Computed values

Q: What does PBE0-D3(BJ) give for the gas-phase reaction Zn(Me-amd)2 → Zn(Me-amd) + Me-amd (Me-amd: N,N'-dimethylacetamidinato)?
A: The min. d(Zn-N) to the dissociating ligand, reactant structure is 2.025 Å, the longest Zn-N bond length to the leaving ligand in the reactant is 2.028 Å, the total Wiberg-Mayer bond order to the leaving ligand is 0.49, the Bader charge of the leaving ligand in the reactant is -0.61 e and the electronic dissociation energy with fragments kept at their geometries in the reactant is 380 kJ/mol.